crystal & symmetry & system & expt. & method & remark & result \\
\hline
AlZn$_2$Sc$_3$N & Fd-3m & - & - & PBEsol & - & volume 15 Å³ per atom \\
AlPoI & Pnma & - & - & r²SCAN+rVV10 & - & shear modulus 9 GPa; Young's modulus 23 GPa \\
MoSi2 & Pnma & (102) surface, slab: large & - & r2SCAN & - & adsorption energy of C by r2SCAN 2.03 eV; adsorption energy of O by r2SCAN -1.05 eV; adsorption energy of C less that of O by r2SCAN 3.08 eV \\
(51-1)-oriented Ga$_3$Ba$_8$ surface & C2/m & - & - & r²SCAN+rVV10 & - & surface energy 0.5 J/m² \\
ZnMgO$_2$ & Pmc2$_1$ & - & - & DD-r²SCANH with spin-orbit coupling & - & excess of the least direct gap over the band gap by DD-r2SCANH 0.00 eV \\
CoSiTe & P21/c & - & - & r²SCAN+rVV10 & - & density 7.05 g/cm³; energy above competing phases 158 meV/atom; cohesive energy 4.28 eV/atom \\
(100)-oriented Al$_2$AuTi surface & P4/mmm & - & - & r2SCAN & - & surface energy 1.8 J/m² \\
AuBeAgO$_4$ & P4/nmm & - & - & r²SCAN+rVV10 & - & density 7.52 g/cm³; cohesive energy 4.12 eV/atom \\
zinc metagermanate (ZnGeO$_3$) & C2/c & - & - & HSE06 & - & least vertical distance from the electrons' band to the next, near its edge, in HSE06, up to 5 eV 2.99 eV \\
WMg$_3$O$_6$ & Ia-3 & Cl interstitial & - & r²SCAN, against HSE06's band edges & - & defect's donor level, below the conduction-band bottom 3.25 eV; defect's acceptor level, above the valence-band top 1.67 eV \\
chalcopyrite GaInP$_2$ & - & - & - & r2SCAN & - & binding energy of a hydrogen-like donor 9.6 meV; orbital radius of a hydrogen-like donor 61.2 Å; static permittivity that screens a point charge 12.2 \\
BaNi$_2$As$_2$O$_8$ & R-3 & - & - & r²SCAN+U+rVV10 & - & shear modulus 48 GPa; Young's modulus 120 GPa \\
V$_{10}$Mg$_{11}$O$_{21}$ & C2/m & - & - & HSE06 & - & computed band gap 2.9 eV \\
LiPt5Cu3 & P-31m & - & - & r2SCAN & - & shear modulus 79 GPa; Young's modulus 210 GPa \\
AuWSbO6 & C2221 & (010) surface, on: cation & - & r²SCAN+U & - & adsorption energy of H2O on a metal or metalloid ion -0.89 eV; adsorption energy of NH3 on a metal or metalloid ion -1.59 eV; adsorption energy of H2O on a metal or metalloid ion less that of NH3 0.70 eV \\
ZnNi$_2$Mg$_5$Sb$_2$Te$_4$ & R3m & - & - & r2SCAN & - & net magnetic moment 0.0 μB per atom \\
Nb$_{16}$N$_{17}$ & I-4m2 & - & - & PBEsol & - & formation energy -1.3 eV per atom \\
Cu$_3$La$_3$Sb$_4$ & I-43d & - & - & r2SCAN & - & volume 24 Å³ per atom \\
delafossite YCuO2 & R-3m & - & - & HSE06 & - & computed least direct gap 4.03 eV \\
calcium diazenide (CaN$_2$) & I4/mmm & - & - & r2SCAN & - & volume 13 Å³ per atom \\
Si$_3$CO$_4$ & Cmcm & - & - & r2SCAN & - & formation energy -2.3 eV per atom \\
(310)-oriented Sn$_2$Cu$_3$La$_3$Se$_2$ surface & I2$_1$3 & - & - & r2SCAN & may be polar & surface energy 0.8 J/m² \\
Si3As2H6 & I-43m & - & - & r2SCAN & - & bulk modulus 3 GPa \\
Th2PaP4 & I-42d & - & - & r2SCAN & - & formation energy -1.5 eV per atom \\
KCoO2 & P4/nmm & - & - & r²SCAN+U & - & shear modulus 20 GPa; Young's modulus 56 GPa \\
(0001)-oriented Pt$_3$Ir$_5$Mo surface & R-3m & - & - & PBEsol & - & surface energy 1.6 J/m² \\
tungsten carbide (WC) & Pm-3m & (211)-oriented surface & WC (P-6m2): mean surface energy = 2.8 J/m² & r2SCAN & - & surface energy 0.8 J/m² \\
SrMg3Pt2 & P6/mmm & - & - & r2SCAN & - & formation energy -0.7 eV per atom \\
Sc$_2$Ge$_3$Br$_6$Cl$_6$ & P-31m & Ga dopant on a Ge site & - & the study of a defect (r²SCAN+rVV10, against HSE06's band edges) & - & dopant's formation energy in mid-gap 0.95 eV \\
BeB$_{16}$N$_{16}$ & P3m1 & - & - & r2SCAN & - & volume 6 Å³ per atom \\
CaHgMo2O8 & I-4 & - & - & r²SCAN+rVV10 & - & volume 13 Å³ per atom \\
ZnCu$_2$Rb$_2$SeS$_2$ & Pnma & - & - & r²SCAN+rVV10 & - & volume 28 Å³ per atom \\